Computed values

| crystal | space group | case | theory | remark | result |
|---|---|---|---|---|---|
| bare Mo(110) | - | trimethylgallium adsorbed on a full inhibitor layer of butanethiol (bound by BuSH → C4H9S* + ½ H2; 5.9 per nm²), less one molecule per cell,, 1.54 nm² cell | optB88-vdW//r2SCAN+rVV10 | not checked against measurements | molecular adsorption energy, E(surface + molecule) − E(surface) − E(molecule) -0.55 eV |
| CoSi | #198 | suspended (100)-oriented film, 0.66 nm in thickness,, 12 atomic layers, both faces Co/Si-terminated and cut 0.87 Å above the next Co/Si layer, with 5.2 O atoms/nm² adsorbed in an ordered layer on the top face, 300 K, current along the more conductive in-plane <100> axis | PBEsol on rescaled r2SCAN geometries | not checked against measurements | Sharvin conductance per unit width with EF shifted by -0.2 eV 1.96 G₀/nm; Sharvin conductance per unit width with EF shifted by -0.1 eV 1.70 G₀/nm; Sharvin conductance per unit width with EF shifted by +0.1 eV 2.58 G₀/nm; Sharvin conductance per unit width with EF shifted by +0.2 eV 3.37 G₀/nm |
| F on O's site in amorphous In-Ga oxide (In:Ga = 1:2) | - | at an O site originally bonded to Ga at 1.79 Å, Ga at 1.83 Å | HISS | a learned potential made the glass; not checked against measurements; one site in one model | (-1/+1) thermodynamic transition level below the conduction band edge 0.34 eV |
| wurtzite GaN alloyed with La at 16.7% of the cation sites | - | stress-free, one quasi-random Ga40La8N48 cell | DFT-PBEsol | not checked against measurements | √(C33^D/ρ) 6.65 km s⁻¹ |
| gas-phase ion-pair dissociation e⁻ + RuH2(CO) → RuH(CO)⁺ + H⁻ + e⁻ | - | - | B2GP-PLYP-D3(BJ)//ωB97X-D3(BJ) | not checked against measurements | thermochemical reaction threshold ΔE(0 K) 10.52 eV |
| Si2CN4 | #41 | B substitutional on C | hybrid DFT (HSE06) | - | shortest B–N separation, defect charge 0 1.30 angstrom; off-center displacement of B (charge state 0) 0.11 angstrom; shortest B–N separation, defect charge -1 1.30 angstrom; off-center displacement of B (charge state -1) 0.10 angstrom |
| gas-phase dissociation PMe → P + CH3 | - | - | ωB97M-V//ωB97X-D3(BJ) | not checked against measurements | bond dissociation energy (BDE) at 0 K 2.79 eV |
| MnCp2 adsorbed on hydroxylated α-Al2O3(0001), with 15.3 bridging OH per nm² | - | coverage 0.73 per nm², intact | ωB97M-V//r2SCAN+rVV10 | not checked against measurements | adsorption energy, negative when adsorption is favourable -0.81 eV |
| FE BaTiO3 (tetragonal, P4mm, (001) orientation) contacted on both sides by TiC(001) electrodes shorted together | - | 17 cation planes thick, ending in TiO2, rock-salt TiC strained to fit the film, abrupt single-domain model | r2SCAN+rVV10 | not checked against measurements; the electrode is strained by up to 8.2%; carriers spilled into the film in r2SCAN+rVV10, so barriers and fields reflect a pinned band edge, not the interface | through-thickness electric field in the film (positive along P, negative against it) -2.4 MV/cm |
| Cu in place of one Mo atom 1.7 Å below the Si-terminated hexagonal MoSi2(10-11) surface | - | - | r2SCAN+rVV10 on rescaled rev-vdW-DF2 geometries | the same calculation in rev-vdW-DF2 missed its lab check on pure metals | ΔE_sub (Cu from Cu(s), Mo to Mo(s)) 2.13 eV; energy of segregation from the corresponding site 4.6 Å deep to this site (negative if favorable) -0.86 eV |
| gas-phase dissociative electron attachment e⁻ + SiEt(NMe2) → SiEt + NMe2⁻ | - | - | PBE0-D3(BJ)//ωB97X-D3(BJ) | not checked against measurements | thermochemical reaction threshold ΔE(0 K) 3.45 eV |
| gaseous Si(CH3)2(N(CH3)2)(CH2SiH2CH2SiH2N(CH3)2) | - | - | ωB97X-D3(BJ) | - | electric dipole moment 1.72 D |